{"formula": "the gas-phase dissociation ZrMeF3⁻ → ZrF3 + CH3⁻", "xc": "ωB97M-V//ωB97X-D3(BJ)", "remark": "not checked against measurements", "D(0 K) [eV]": 3.46}